When monoclinic AsIn₄PSb₂ (Cm, no. 8) is calculated with r2SCAN, the density of states within about 0.4 eV of the Fermi level is 0.053 states/eV per atom.